{"compound": "silicon carbide", "space_group": "No. 216", "system": "interstitial B at the core of the pure-edge Lomer dislocation with C core atoms, Burgers vector 1/2⟨110⟩, line along ⟨110⟩, glide plane (001), core structure: 5/7 ring, one defect per 12.3 Å of line", "method": "r2SCAN", "remark": "the crystal between the cell's cores is strongly sheared", "nearest-neighbour distance of B in the bulk, charge state +3 [Å]": 1.74, "Löwdin charge of B in the bulk, charge state +3 [e]": 0.20}